Computed values

According to CHGNet 0.3.0 (machine-learned potential), AgFe5Ge2 (Pn-3m, cubic) (two widely spaced dopants) has an interaction energy of the pair (negative for attraction) of 1.073 eV. According to HSE06 hybrid DFT, Ge-site Tl (site 1 of 3) in barium digermanide (Pnma, orthorhombic) (1 of 32 replaced) (remark: doubtful: it includes the strain energy of another functional's geometry) has a substitution energy of 1.1 eV. At the PET-OMat-S (machine-learned potential) level, Ag8AuPt2 (C2/m, monoclinic) (remark: without LO-TO splitting) shows a top optical phonon of 156 cm-1. At the r2SCAN meta-GGA level, Bi-site Sn in PdBi2 (Pa-3, cubic) (1 of 16 replaced) shows a density of states within about 0.4 eV of the Fermi level of 0.460 states/eV per atom. At the DFT-LDA level, GeSiC3 (Imm2, orthorhombic) (remark: doubtful: the average over energy may be far from the value at the Fermi level itself, and can even change the other way) shows a density of states within about 0.4 eV of the Fermi level of 0.093 states/eV per atom. At the BEEF-vdW level, InKP (P-1, triclinic) shows a mean electron mass of 0.23 m_e. At the r2SCAN meta-GGA level, Ge-site Sn in A15-type V3Ge (1 of 8 replaced) shows a substitution energy of 1.2 eV. According to MGGAC, CuAg6 (R-3, rhombohedral) has a density of states within about 0.2 eV of the Fermi level of 0.257 states/eV per atom. At the r2SCAN meta-GGA level, Ta-site Sn in MnNbTaB4 (Imm2, orthorhombic) (1 of 5 replaced) shows a density of states within about 0.4 eV of the Fermi level of 0.250 states/eV per atom, a spin polarisation near the Fermi level of -4.30 %, a net spin moment of the cell of 12.59 μB and a largest spin moment on one atom of 2.783 μB. At the r2SCAN meta-GGA level, the (11-20) surface of Zr2NaAsTe2 (R-3m, rhombohedral) (4.0 Å slab) shows an electron affinity of 4.1 eV. According to r2SCAN meta-GGA, Ga2Al10As3P5Sb4 (Cm) has an energy of formation of -0.4 eV/atom. At the WC level, BaCaMgMoO6 (F-43m) (remark: doubtful: the cell and its end members may not have kept one structure) shows an energy of mixing from Ba2MgMoO6 and Ca2MgMoO6 in the Fm-3m structure of 16.57 meV/atom.